Simulation summary

Formula & System & Functional & Remark & Result \\
\hline
low quartz (silicon(IV) oxide) & (C_O–C_O) defect complex, most favourable atomic arrangement for each defect charge & DD-r²SCAN & the supercell may bias an open shell's anisotropy; depends on the cell's size; not checked against measurements & lowest principal value of the elastic dipole (positive if it expands the crystal) (charge -1, Fermi level at the valence band top) -8.6 eV; middle principal value of the elastic dipole (positive if it expands the crystal) (charge -1, Fermi level at the valence band top) 0.6 eV; highest principal value of the elastic dipole (positive if it expands the crystal) (charge -1, Fermi level at the valence band top) 3.9 eV \\
m-hafnium(IV) oxide & (Vac_O–Lu_Hf) defect complex, 3-fold Hf-coordinated O site, mean distance 2.08 Å, total magnetic moment 0 μB for q = -1 and 1 μB for q = -2 & HISS & the pair isn't bound at some charges; from an extrapolated curve; such values missed their lab check & relaxation energy (charge -2, from the geometry of charge -1) 0.80 eV; Huang Rhys factor (charge -2, from the geometry of charge -1) 19 \\